{"compound": "orthorhombic SrGd2O4 (001) covered by cubic KCl (110), lattice match 2", "method": "r2SCAN+rVV10", "work of separation W_sep [J/m2]": 0.513, "shortest film–substrate distance [Å]": 2.60, "interfacial dipole energy [eV]": -0.724}
{"compound": "cubic BAs (100) covered by hexagonal TaB2 (10-12)", "method": "r2SCAN+rVV10", "remark": "this method failed a lab check: work of separation", "work of separation W_sep [J/m2]": 2.50}
{"compound": "Im-3m Ta(100) on P21/c HfO2(11-1)", "method": "r2SCAN+rVV10", "remark": "this method failed a lab check: work of separation", "work of separation W_sep [J/m2]": 2.30}
{"compound": "cubic MgAg (110) covered by fcc Cu (111)", "method": "r2SCAN+rVV10", "work of separation W_sep [J/m2]": 2.53, "shortest film–substrate distance [Å]": 2.47, "work function difference (film minus the substrate) [eV]": 0.726}
{"compound": "orthorhombic SrCO3 (100) covered by rhombohedral CaCO3 (10-14)", "method": "r2SCAN+rVV10", "work of separation W_sep [J/m2]": 0.884, "shortest film–substrate distance [Å]": 2.38, "interfacial dipole energy [eV]": 0.204}
{"compound": "hexagonal WN (0001) covered by fcc Cu (111), lattice match 2", "method": "r2SCAN+rVV10", "work of separation W_sep [J/m2]": 4.70, "shortest film–substrate distance [Å]": 2.47, "work function difference (film minus the substrate) [eV]": -0.329}
{"compound": "monoclinic TaSb2 (20-1) covered by hexagonal WC (10-10)", "method": "r2SCAN+rVV10", "work of separation W_sep [J/m2]": 2.20, "shortest film–substrate distance [Å]": 2.12, "work function difference (film minus the substrate) [eV]": 0.674}
{"compound": "P4/mmm BaNb7O9(001) on Fm-3m MgO(100)", "method": "r2SCAN+rVV10", "remark": "this method failed a lab check: work of separation", "work of separation W_sep [J/m2]": 1.95}
{"compound": "trigonal Ta2C (01-11) covered by tetragonal Hf5Te4 (110)", "method": "r2SCAN+rVV10", "work of separation W_sep [J/m2]": 1.88, "shortest film–substrate distance [Å]": 2.35, "work function difference (film minus the substrate) [eV]": -1.01}
{"compound": "trigonal MgCl2 (0001) covered by cubic MgAg (110)", "method": "r2SCAN+rVV10", "remark": "this method failed a lab check: work of separation", "work of separation W_sep [J/m2]": 0.187}
{"compound": "tetragonal CdZnTe2 (100) [zincblende (110)] covered by cubic Cu3NbSe4 (110)", "method": "r2SCAN+rVV10", "work of separation W_sep [J/m2]": 0.515, "shortest film–substrate distance [Å]": 2.47, "interfacial dipole energy [eV]": 0.692}
{"compound": "F-43m CuBr(110) on P-4m2 AlInP2(100) [zincblende (110)]", "method": "r2SCAN+rVV10", "work of separation W_sep [J/m2]": 1.22, "shortest film–substrate distance [Å]": 2.18, "interfacial dipole energy [eV]": -0.340}
{"compound": "orthorhombic InGaN2 (010) [wurtzite (10-10)] covered by cubic ZrB12 (100)", "method": "r2SCAN+rVV10", "remark": "this method failed a lab check: work of separation", "work of separation W_sep [J/m2]": 2.98}
{"compound": "orthorhombic SrCO3 (001) covered by cubic ZnS (110), lattice match 2", "method": "r2SCAN+rVV10", "work of separation W_sep [J/m2]": 0.445, "shortest film–substrate distance [Å]": 2.01, "interfacial dipole energy [eV]": 2.43}
{"compound": "C49 ZrSi2 (010) covered by hexagonal WC (10-10)", "method": "r2SCAN+rVV10", "work of separation W_sep [J/m2]": 3.96, "shortest film–substrate distance [Å]": 1.90, "work function difference (film minus the substrate) [eV]": -0.0200}
{"compound": "bixbyite Lu2O3 (110) covered by t-HfO2 (100)", "method": "r2SCAN+rVV10", "work of separation W_sep [J/m2]": 3.47, "shortest film–substrate distance [Å]": 2.07, "interfacial dipole energy [eV]": 0.899}
{"compound": "trigonal NiTe2 (0001) covered by cubic HfC (100), lattice match 2", "method": "r2SCAN+rVV10", "work of separation W_sep [J/m2]": 0.850, "shortest film–substrate distance [Å]": 2.28, "work function difference (film minus the substrate) [eV]": -0.387}
{"compound": "monoclinic HfO2 (11-1) covered by cubic CaO (100)", "method": "r2SCAN+rVV10", "work of separation W_sep [J/m2]": 1.06, "shortest film–substrate distance [Å]": 2.09, "interfacial dipole energy [eV]": -1.68}
{"compound": "hexagonal Ho (0001) covered by face-centered cubic Rh (111)", "method": "r2SCAN+rVV10", "work of separation W_sep [J/m2]": 4.91, "shortest film–substrate distance [Å]": 2.43, "work function difference (film minus the substrate) [eV]": 1.83}
{"compound": "cubic La2Hf2O7 (110) covered by face-centered cubic Au (111)", "method": "r2SCAN+rVV10", "remark": "this method failed a lab check: work of separation", "work of separation W_sep [J/m2]": 0.626}
{"compound": "t-HfO2 (001) covered by hexagonal ZnO (10-10)", "method": "r2SCAN+rVV10", "work of separation W_sep [J/m2]": 1.57, "shortest film–substrate distance [Å]": 1.95, "interfacial dipole energy [eV]": -0.794}
{"compound": "α-GaGeTe (0001) covered by B1 MgO (100)", "method": "r2SCAN+rVV10", "work of separation W_sep [J/m2]": 0.291, "shortest film–substrate distance [Å]": 3.38, "interfacial dipole energy [eV]": 0.0340}
{"compound": "cubic LaPd3 (110) covered by hexagonal WC (10-10)", "method": "r2SCAN+rVV10", "work of separation W_sep [J/m2]": 3.67, "shortest film–substrate distance [Å]": 1.97, "work function difference (film minus the substrate) [eV]": 1.26}
{"compound": "orthorhombic AgCuS (010) covered by cubic PbS (110)", "method": "r2SCAN+rVV10", "work of separation W_sep [J/m2]": 0.395, "shortest film–substrate distance [Å]": 3.08, "interfacial dipole energy [eV]": -0.219}